Computed values

Hf3Co2Ga4 (P-6) | SevenNet-0 (machine-learned potential) (remark: doubtful: it relaxed to a cell whose proportions differ from the given one's by over 8%) | shear modulus (Hill average): 19.02 GPa | Young's modulus (Hill average): 54.21 GPa | elastic constant C11: 158.3 GPa | elastic constant C12: 112.3 GPa | elastic constant C13: 117.0 GPa | elastic constant C33: 116.4 GPa